PdAu2 (C2/m) by EAM (force field) → volume 16.2 Å3/atom
InBiS (C2/m) by HSE06+D3(BJ) → volume 27.3 Å3/atom